DFT results

A Si atom (bonded to 2 O at 1.63 to 1.66 Å, 1 N at 1.72 Å and 1 Si at 2.30 Å; 1.4 Å from the defect's centre; 0.5 Å into the amorphous SiO2 from the interface) at an O vacancy (charge 0; 0.2 Å into the amorphous SiO2 from the interface) in a stack of SiO2 on Si3N4 was studied in HSE06 ΔSCF (remark: atoms' shifts narrowly missed their lab check; one small model of the interface; the frozen core made Si's shifts 12% too large in test molecules; includes this model's interface dipole), where its E_B − ⟨E_B⟩ for Si 2p (average taken inside the amorphous Si3N4 without the defect) equals 0.28 eV.

Iron replacing aluminum (Fe_Al) in wurtzite AlN (charge -1, spin 2, about Cs symmetry, nucleus: Al with 4 N at 1.84 to 1.91 Å, 3.13 Å from the atom with the most spin, mean of 2 alike) was studied in r²SCAN on HSE06 geometries (remark: the isotropic part lacks core polarization), where its ²⁷Al isotropic hyperfine coupling constant equals 1.71 MHz and its ²⁷Al anisotropic hyperfine constant b (A∥ = a + 2b) equals 0.58 MHz.

the reaction (CH3)3CNH2* → CH3C(CH2)(CH3)NH2* + H* on Ru(0001) precovered with 1.3 PhEt per nm² (1.59 nm² cell, PhEt: ethylbenzene) was studied in harmonic transition-state theory on RPBE//rev-vdW-DF2 (remark: any barrier to entering the layer is left out; may be too fast, as any rise to the separated fragments isn't counted), where its log10 of the reactive uptake coefficient at 300 °C, excluding site blocking by the layer equals -13.8.

An S atom (in F3S; bonded to 3 F, and to O of the surface) of reacted SF4 (split into F3S (on O) and F (on Hf)) on (-111)-oriented monoclinic HfO2 after surface hydroxylation (2.3 × 10¹⁴ terminal and 2.3 × 10¹⁴ bridging OH groups/cm²) (adsorbed at a surface density of 0.76 × 10¹⁴ per cm²) was studied in HSE06 ΔSCF on r²SCAN+rVV10 geometries (remark: its lab check passed, but had no case like this; other products may be lower; less sure, as electrons probably drifted into a level that the hole pulls down), where its binding energy E_b of the sulfur 2p3/2 level with respect to the vacuum level of the surface without adsorbates (calibrated to one measured line) equals 174.72 eV.

A Ga atom (bonded to 4 O; 2.80 Å from the defect) at an O vacancy (charge 0; the missing O was bonded to 3 In and 1 Ga; nearest metals In at 1.7 Å, In at 2.3 Å, Ga at 2.5 Å, Ga at 2.8 Å and In at 2.8 Å) in amorphous oxide with a metal composition of In:Ga:Zn = 2:3:1 was studied in DFT-r2SCAN (remark: such values missed their lab check; a learned potential made the glass; the sign means little, as η is near 1), where its ⁷¹Ga quadrupolar coupling constant C_Q equals -20.4 MHz and its η_Q equals 0.98.

An O atom (bonded to 1 Ga and 2 Zn at 1.86 to 2.04 Å) in amorphous Ga-Zn-O with Ga:Zn = 1:1 (quenched sample no. 4, free of defects) was studied in LAK on r²SCAN geometries (remark: such values missed their lab check; a learned potential made the glass), where its ¹⁷O C_Q equals 4.17 MHz.

Within r²SCAN+rVV10, the band of the Si-O stretch of OH bonded to Hf and Si (2 modes per cell) at the reacting site after the step O-H* + HfCl4 → O-HfCl3* + HCl on α-quartz SiO2(10-10) with 7.6 vicinal silanols per nm² (1.3 nm² cell) (remark: such values missed their lab check in r2SCAN+rVV10; the product may have lower forms) is found to have an intensity-weighted mean harmonic frequency of 889 1/cm and a vibrational wavenumber in the harmonic approximation with hydrogen exchanged for deuterium of 886 1/cm.

the reaction Ir(MeCp)(chd)* + O* → Ir(MeCp)* + cyclo[CH(O)CHCH2CH2CHCH]* on Ir(211) (chd: 1,3-cyclohexadiene) was studied in harmonic transition-state theory on RPBE//rev-vdW-DF2 (remark: an adsorbate's ring lies on the surface, and has nearly left its metal; a much lower path may exist; only an estimate, as no saddle converged), where its log10 of the forward rate coefficient in s⁻¹ per surface site at 200 °C, for unit coverages of the reactants equals -17.3, its log10 of the forward rate coefficient in s⁻¹ per surface site at 300 °C, for unit coverages of the reactants equals -11.9 and its log10 of the forward rate coefficient in s⁻¹ per surface site at 400 °C, for unit coverages of the reactants equals -8.2.

the IrCl(CO)3* + H* → Ir(CO)3* + HCl* reaction on Al/Ir-terminated IrAl(110) predosed to 7.8 H per nm² (1.02 nm² of surface per periodic cell) was studied in harmonic transition-state theory on optB88-vdW//rev-vdW-DF2 (remark: the same calculation in rev-vdW-DF2 missed its lab check on clean surfaces' barriers; a bond is so stretched that an adsorbate may be little more than its pieces; an adsorbed state may be short-lived; the layer rearranges into a higher form than its reference, and a lower one may exist; may be too fast, as any rise to the separated fragments isn't counted), where its log10 of the forward rate coefficient in s⁻¹ per surface site at 200 °C, for unit coverages of the reactants equals 0.4, its log10 of the forward rate coefficient in s⁻¹ per surface site at 300 °C, for unit coverages of the reactants equals 2.5 and its log10 of the forward rate coefficient in s⁻¹ per surface site at 400 °C, for unit coverages of the reactants equals 4.0.

Within LAK on r²SCAN geometries, a Ga atom (bonded to 5 O at 1.82 to 2.25 Å) in amorphous In-Ga-O with In:Ga = 1:2 (quenched sample no. 8, free of defects) (remark: such values missed their lab check; a learned potential made the glass) is found to have a ⁷¹Ga quadrupolar coupling constant C_Q of 23.1 MHz.

An In atom (bonded to 5 O; 2.59 Å from the defect) at two interstitial H from a split H2 (charge 0; as one H on metal and a hydroxyl; the metals nearest to either H are Zn at 1.6 Å, Zn at 2.4 Å, Zn at 2.5 Å, In at 2.6 Å and In at 2.7 Å) in amorphous In-Zn-O with In:Zn = 1:5 was studied in LAK on r²SCAN geometries (remark: such values missed their lab check, which had only other elements; a learned potential made the glass; includes a lasting rearrangement of the glass), where its C_Q (e²qQ/h) of ¹¹⁵In equals 252 MHz.

Within detailed balance with unit sticking on r²SCAN+rVV10//rev-vdW-DF2, Al(CH3)ClI adsorbed on η2-CuAl(001) terminated by Al and Cu (axes b < c < a) (remark: the same calculation in rev-vdW-DF2 missed its lab check on binding energies) is found to have a log10(k_des/s⁻¹) at 200 °C of -6.0, a log10(k_des/s⁻¹) at 300 °C of -1.9 and a log10(k_des/s⁻¹) at 400 °C of 0.9.